Calculated properties

When a P atom occupying a S lattice site in Cs$_{2}$NbSBr$_{5}$ in I4mm (1 in 4) is calculated with HSE06 (remark: doubtful), the computed max. energy gap near E$_{F}$ is 1.060 eV.

When neutral antisite Ga on the Te sublattice in a sheet of Ga$_{2}$TeSe (32-atom cell) is calculated with HSE06, the geometric thickness (center to center of the outermost atoms) is 5.172 Å, the mean radial displacement of the defect's first coordination shell (positive outward) is 0.086 Å and the largest host-atom relaxation distance is 0.170 Å.

When Mg$_{8}$PdAu$_{2}$(001) in Immm (18.7 Å film) is calculated with PBEsol, the surface energy is 1.0 J m-2.

When Co$_{2}$AlSi$_{2}$(10$\bar{1}$0) in P$\bar{3}$m1 (13.5 Å film) is calculated with LDA, the work function φ is 5.0 eV.

When SrCuCo₂F₈ in Cmmm is calculated with HSE06, the computed electronic band gap is 2.8 eV.

We ran r²SCAN+rVV10 on TiNi$_{2}$Al$_{5}$ in I4/mmm and found that its atomic volume is 14 A^3/atom.

When Mn substituting for Fe (site 1 of 3) in Fe3Co5 in P4mm (1 in 12) is calculated with MACE-MPA-0 (machine-learned potential), the substitutional energy is 0.2 eV.

We ran HISS+SOC on a free-standing 2D crystal of Sb$_{2}$SSeI$_{2}$ in Pm (1 layer) and found that its computed smallest direct gap is 2.201 eV and its hole effective mass (harmonic mean over directions) is 0.755 mₑ.